First-principles data

At the r2SCAN+rVV10 level, wurtzite GaN alloyed with Sc at 33.3% of the cation sites (stress-free, one quasi-random Ga32Sc16N48 cell, uniform polarization reversal through the layered hexagonal structure) shows a volume per cation site (TS) of 23.41 Å^3, an axial ratio c/a of the saddle-point configuration of 1.316 and a calculated band gap (at the transition state) of 2.11 eV.
At the r2SCAN+rVV10 level, ZrO2, tetragonal, S.G. P42/nmc (clamped to the polar phase's (001) plane at -1% biaxial strain, in its own lowest orientation) shows a cell volume per cation of 33.33 Å^3 and a σin-plane, mean (+ tensile, − compressive) of -3.0 GPa.
At the r2SCAN+rVV10 level, polar orthorhombic (Pca21) Hf0.5Zr0.5O2 with Lu on 6.25% of the cation sites and compensating vacancies on 1.56% of the O sites (stress-free, one quasi-random Hf15Zr15Lu2O63 cell, uniform polarization reversal with the polar and spacer layers swapping roles) shows a volume per cation site (TS) of 33.72 Å^3 and a calculated band gap (at the transition state) of 4.13 eV.
At the r2SCAN+rVV10 level, Pca2₁ HfO2 with 6.25% Pb on cation sites, compensated by vacancies on 3.12% of O sites (stress-free, one quasi-random Hf30Pb2O62 cell, uniform polarization reversal through the tetragonal structure) (remark: the tetragonal structure is distorted) shows a volume per cation site (TS) of 33.77 Å^3 and a calculated band gap (at the transition state) of 3.37 eV.
According to r2SCAN+rVV10, the polar Pca2₁ phase of ZrO2 with 6.25 cat.% Ce ((001) film at 0% biaxial strain, one quasi-random Zr30Ce2O64 cell, uniform polarization reversal with oxygen crossing the cation planes, through Pbcm) has a volume per cation site (TS) of 33.53 Å^3 and a calculated band gap (at the transition state) of 2.43 eV.
According to r2SCAN+rVV10, antipolar orthorhombic (Pbca) ZrO2 with Dy on 6.25% of the cation sites and compensating vacancies on 1.56% of the O sites (stress-free, one quasi-random Zr30Dy2O63 cell) has a cell volume per cation of 34.04 Å^3.
At the r2SCAN+rVV10 level, wurtzite GaN co-doped with Zn (8.33% of cation sites) and Zr (8.33% of cation sites) (stress-free, one quasi-random Ga40Zn4Zr4N48 cell, lowest unconstrained path found for polarization reversal in 48 formula units) shows a volume per cation site (TS) of 23.93 Å^3, an axial ratio c/a of the saddle-point configuration of 1.630 and a calculated band gap (at the transition state) of 1.92 eV.
At the r2SCAN+rVV10 level, wurtzite Al0.75Sc0.25N with Be on 8.33% of the cation sites and O on 8.33% of the anion sites (stress-free, one quasi-random Al32Sc12Be4N44O4 cell) shows a cell volume per cation of 22.18 Å^3, an axial ratio c/a of 1.539 and a ⟨u⟩ of 0.3886.
According to r2SCAN+rVV10, tetragonal (P42/nmc) Hf0.5Zr0.5O2 doped with 12.5 at.% Te (cation basis) (stress-free, one quasi-random Hf14Zr14Te4O64 cell) (remark: the tetragonal cell is distorted, and is tetragonal only on average) has a cell volume per cation of 34.39 Å^3.
According to r2SCAN+rVV10, tetragonal ZrO2 (P42/nmc) with cation sites 6.25% occupied by La and O sites 1.56% vacant for compensation and 1.56% vacant uncompensated (stress-free, one quasi-random Zr30La2O62 cell) has a cell volume per cation of 34.20 Å^3.
At the r2SCAN+rVV10 level, co-substituted antipolar Pbca-Hf0.5Zr0.5O2 with Ga at a cation fraction of 6.25% and F at an anion fraction of 3.12% (stress-free, one quasi-random Hf15Zr15Ga2O62F2 cell) shows a cell volume per cation of 33.06 Å^3.
According to r2SCAN+rVV10, HfO2 + 3.12 at.% Ba (cation basis), orthorhombic Pbca, antipolar, with 1.56% of O sites empty to balance the dopant charge (clamped to the polar phase's (111) plane at -3% biaxial strain, in its own lowest orientation, one quasi-random Hf31BaO63 cell) has a cell volume per cation of 32.20 Å^3 and a σin-plane, mean (+ tensile, − compressive) of -11.7 GPa.
At the r2SCAN+rVV10 level, P42/nmc tetragonal Hf0.5Zr0.5O2, Gd on 6.25% of cation sites, compensating O vacancies on 1.56% of O sites (clamped to the polar phase's (111) plane at +1% biaxial strain, in its own lowest orientation, one quasi-random Hf15Zr15Gd2O63 cell) (remark: the tetragonal cell is distorted, and is tetragonal only on average) shows a cell volume per cation of 34.00 Å^3 and a σin-plane, mean (+ tensile, − compressive) of 1.6 GPa.
According to r2SCAN+rVV10, wurtzite AlN alloyed with In at 16.7% of the cation sites ((0001) film at -1% biaxial strain, one quasi-random Al40In8N48 cell, lowest unconstrained path found for polarization reversal in 48 formula units) has a volume per cation site (TS) of 22.28 Å^3, an axial ratio c/a of the saddle-point configuration of 1.662 and a calculated band gap (at the transition state) of 3.25 eV.
According to r2SCAN+rVV10, Pca2₁ Hf0.5Zr0.5O2 with 6.25% Ca on cation sites, compensated by vacancies on 3.12% of O sites ((111) film at -2% biaxial strain, one quasi-random Hf15Zr15Ca2O62 cell) has a cell volume per cation of 33.12 Å^3, an average polar anion displacement relative to the fluorite structure of 0.271 Å and a σin-plane, mean (+ tensile, − compressive) of -7.6 GPa.
According to r2SCAN+rVV10, tetragonal (P42/nmc) Hf0.25Zr0.75O2 with Ca on 3.12% of the cation sites and compensating vacancies on 1.56% of the O sites (stress-free, one quasi-random Zr24Hf7CaO63 cell) has a cell volume per cation of 33.50 Å^3.